monoclinic NbPtGe (010) surface (space group P2_1/m), 3.9 Å film; PBEsol; surface energy 1.9 J/m2
monoclinic TaW2 (001) surface (space group C2/m), 12.1 Å film; PET-MAD-S 1.6 (machine-learned potential); surface energy 3.5 J/m2
Ru5Pt4 (space group I4/mmm), (001) surface, 5.7 Å film; r2SCAN+SOC (remark: doubtful: it includes the strain energy of another functional's geometry); surface energy 2.8 J/m2
Ba8CuGa2 (space group C2/m), (110) surface, 10.8 Å film; HSE06 (remark: doubtful: it includes the strain energy of another functional's geometry); surface energy 0.3 J/m2
hexagonal KHBr2 (11-20) surface (space group P6_3/mmc), 12.8 Å film; optPBE-vdW (remark: doubtful: it includes the strain energy of another functional's geometry); surface energy 0.2 J/m2
Mn2AuC (space group R-3m), (11-20) surface, 8.6 Å film; BEEF-vdW (remark: doubtful: it includes the strain energy of another functional's geometry); surface energy 1.8 J/m2
Ca2AuGe2 (space group C2/m), (010) surface, 4.4 Å film; optB88-vdW (remark: doubtful: it includes the strain energy of another functional's geometry); surface energy 1.0 J/m2
Mg2Si (space group Pnma), (001) surface, 12.0 Å film; optB86b-vdW (remark: doubtful: it includes the strain energy of another functional's geometry); surface energy 0.9 J/m2
Pd6SnTe2 (space group I4mm), (100) surface, 4.0 Å film; PBEsol; surface energy 1.1 J/m2
monoclinic MnCo4Ni8 (100) surface (space group C2/m), 7.8 Å film; PBEsol; surface energy 3.0 J/m2
tetragonal Ba3Ca (110) surface (space group P4/mmm), 10.1 Å film; PET-OMAD-S (machine-learned potential); surface energy 0.2 J/m2
monoclinic Rh3Ni2CuAl6 (001) surface (space group C2/m), 12.4 Å film; r2SCAN; surface energy 1.7 J/m2
hexagonal Ca3Mg4 (10-10) surface (space group P6_3/m), 8.1 Å film; MACE-MPA-0 (machine-learned potential); surface energy 0.6 J/m2
orthorhombic YInO3 (100) surface (space group Pnma), 5.8 Å film; r2SCAN; surface energy 1.4 J/m2
Y2CuAs2 (space group P63/mmc), (11-20) surface, 6.1 Å film; HSE06 (remark: doubtful: it includes the strain energy of another functional's geometry); surface energy 1.3 J/m2
hexagonal Ti4C2GeSn (11-20) surface (space group P-6m2), 6.2 Å film; PET-OMat-S (machine-learned potential); surface energy 2.1 J/m2
rhombohedral SrNiCu2 (11-20) surface (space group R-3m), 8.2 Å film; HSE06 (remark: doubtful: it includes the strain energy of another functional's geometry); surface energy 1.0 J/m2
monoclinic BaAg3Sb2 (110) surface (space group C2/m), 13.2 Å film; r2SCAN+SOC (remark: doubtful: it includes the strain energy of another functional's geometry); surface energy 0.6 J/m2
cubic HfRuCoAl (110) surface (space group F-43m), 6.5 Å film; r2SCAN; surface energy 2.5 J/m2
beta-Nb2C (space group P-31m), (10-10) surface, 15.6 Å film; r2SCAN; surface energy 3.1 J/m2
BaScAuTe3 (space group Cmcm), (110) surface, 4.2 Å film; r2SCAN (remark: doubtful: it includes the strain energy of another functional's geometry); surface energy 0.5 J/m2
orthorhombic-I HfO2 (space group Pbca), (010) surface, 5.0 Å film; r2SCAN; surface energy 1.9 J/m2
monoclinic In2Al3P5 (100) surface (space group C2), 8.9 Å film; PBEsol+D3(BJ) (remark: doubtful: it includes the strain energy of another functional's geometry); surface energy 1.3 J/m2
hexagonal Os2B3 (10-10) surface (space group P6_3/mmc), 10.1 Å film; HSE06 (remark: doubtful: it includes the strain energy of another functional's geometry); surface energy 2.9 J/m2
trigonal YPd2ZnGa2 (10-10) surface (space group P-3m1), 11.0 Å film; HSE06 (remark: doubtful: it includes the strain energy of another functional's geometry); surface energy 1.5 J/m2
monoclinic FeCo2 (001) surface (space group C2/m), 15.8 Å film; HSE06 (remark: doubtful: it includes the strain energy of another functional's geometry); surface energy 2.7 J/m2
lithium azide (LiN3), (010) face, 8.2 Å film; PET-OMat-S (machine-learned potential); surface energy 0.1 J/m2
triclinic AuGaTe3 (010) surface (space group P-1), 6.4 Å film; PBEsol; surface energy 0.2 J/m2
hexagonal NbMoSi (10-10) surface (space group P-62m), 6.0 Å film; r2SCAN; surface energy 2.8 J/m2
orthorhombic CdTe (001) surface (space group Pbca), 8.0 Å film; PBEsol; surface energy 0.3 J/m2
tetragonal W5As4 (110) surface (space group I4/m), 20.3 Å film; HISS (remark: doubtful: it includes the strain energy of another functional's geometry); surface energy 1.2 J/m2
trigonal PdNi5 (11-20) surface (space group P-3m1), 7.6 Å film; PBEsol; surface energy 2.3 J/m2